Task: estimate the PBEsol result for the (101) facet of Fe2Ir3Zn (P4/mmm, #123) (film thickness 10.4 Å).
Answer: surface energy γ 2.65 J/m2

Q: What does WC give for the (110) facet of LaNiAu2 (Cmcm, #63) (film thickness 11.5 Å) (remark: doubtful: it includes the strain energy of another functional's geometry)?
A: The surface energy γ is 1.30 J/m2.

Q: What does SevenNet-0 (machine-learned potential) give for the (11-20) facet of NaAg2TlSe2 (P-3m1, #164) (film thickness 4.5 Å)?
A: The surface energy γ is 0.24 J/m2.

Q: What does PBEsol give for the (10-10) facet of Sc3CoGa3Sn2 (P-62m, #189) (film thickness 6.0 Å)?
A: The surface energy γ is 1.03 J/m2.

Q: What does r2SCAN+D3(BJ)+SOC give for the (010) facet of RbHg2InTe4 (I222, #23) (film thickness 8.8 Å)?
A: The surface energy γ is 0.20 J/m2.

Task: estimate the PBEsol result for the (100) facet of EuHBr (europium hydride bromide) (P4/nmm, #129) (film thickness 4.1 Å).
Answer: surface energy γ 0.40 J/m2

Task: estimate the HSE06 result for the (101) facet of L10 AuCu (film thickness 15.5 Å) (remark: doubtful: it includes the strain energy of another functional's geometry).
Answer: surface energy γ 1.04 J/m2

Task: estimate the r2SCAN+rVV10+SOC result for the (001) facet of HfCoSi (Pnma, #62) (film thickness 3.5 Å) (remark: doubtful: it includes the strain energy of another functional's geometry).
Answer: surface energy γ 2.83 J/m2

Task: estimate the r2SCAN result for the (11-20) facet of BaLaAu2Sn2 (P-3m1, #164) (film thickness 4.8 Å).
Answer: surface energy γ 0.84 J/m2

Task: estimate the HSE06 result for the (0001) surface of Cu2Sn3 (R-3c) (7.9 Å film) (remark: doubtful: it includes the strain energy of another functional's geometry).
Answer: surface energy γ 0.86 J/m2

Q: What does HSE06 give for the (010) facet of La3In2 (Immm, #71) (film thickness 3.7 Å) (remark: doubtful: it includes the strain energy of another functional's geometry)?
A: The surface energy γ is 1.12 J/m2.

Q: What does PBEsol give for the (101) facet of Ti2TaNi2Al5 (P4/mbm, #127) (film thickness 7.1 Å)?
A: The surface energy γ is 2.34 J/m2.